Computed values

Formula  Symmetry  Case  Functional  Remark  Result  observed
Ga6AlAsSb6  Imm2  -0.5% [100] uniaxial strain  DFT-PBEsol  -  V/N 28 Å³/atom  -
ordered Mg0.5Zn0.5S0.75Se0.25  Pm  -  PET-OMat-S (machine-learned potential)  -  heat of formation -1.1 eV per atom  -
intermetallic Ti6SnPb  Amm2  -  HISS  -  D(E) averaged from about 0.4 eV below to about 0.4 eV above EF 0.648 states/eV per atom; alloy formation enthalpy from the Cmcm parent compounds Ti3Sn and Ti3Pb 1.597 meV per atom  -
LaZnN  P42/mmc  -  MACE-MPA-0 (machine-learned potential)  -  incompressibility 82 GPa  -
rubidium indium selenide RbInSe  Cmcm  +1% [010] uniaxial strain  MACE-MPA-0 (machine-learned potential)  -  energy relative to the unstrained structure 0.320 meV per atom; uniaxial normal stress (compression negative) 0.288 GPa  -
La2PTe  R-3m  at the lattice parameters of La2AsTe  WC  -  D(E) averaged from about 0.2 eV below to about 0.2 eV above EF 0.490 states/eV per atom; average vF 4.651 10⁵ m/s  -
In6AlP4As3  R3m  -  PET-OMat-S (machine-learned potential)  without LO-TO splitting  ω_max(Γ) 345 cm^-1  -
Nb2Ta2CN2  Imm2  -  DFT-r2SCAN  -  computed band gap 0.0 eV  -
Ga2Se3  Cm  -  GW (G₀W₀@r2SCAN)  -  computed band gap 2.1 eV  Ga2Se3 (phase not stated): band gap 2.0 eV
MgZnO2  Pmmn  +0.75% biaxial strain in the (100) plane  rigid-ion Morse (force field)  -  V/N 9 Å³/atom  -
LuMgTi4Co6  I4/mmm  -  DFT-r2SCAN  doubtful  V/N 14 Å³/atom  -
lanthanum gallium silicide La4Ga3Si5  Cm  at the lattice parameters of Sc4Ga3Si5  DFT-HSE06  -  D(E) averaged from about 0.4 eV below to about 0.4 eV above EF 0.449 states/eV per atom  -
kagome FeGe  -  (10-10)-plane biaxial strain: -1.5%  DFT-r2SCAN  -  c lattice constant 4.048 angstrom; density 7.397 g/cm³; average nearest-neighbor distance 2.463 angstrom; shortest Ge–neighbor distance in the first coordination shell 2.456 angstrom; maximum first-shell bond length around germanium 2.498 angstrom; strain perpendicular to the (10-10) plane 0.775 %  unstrained FeGe (hexagonal, P6/mmm): c = 4.054 Å (X-ray diffraction)
beryllium zinc telluride BeZnTe2  Cm  -  mBEEF  -  average electron effective mass 0.43 mₑ  -
intermetallic NbCd3  Pm-3m  at the lattice parameters of NbIr3  PBEsol+DMFT  -  long-time d-shell moment in the paramagnet (maximum over sites) 0.111 Bohr magnetons; maximum equal-time d-shell moment 1.758 Bohr magnetons; QP mass enhancement 1.123  -
indium aluminum oxide InAlO3  C2/m  -  MACE-MPA-0+D3(BJ) (machine-learned potential)  -  Hill-averaged shear modulus GH 52.61 GPa; VRH-averaged elastic modulus E 141.1 GPa; ν (Hill average) 0.341  -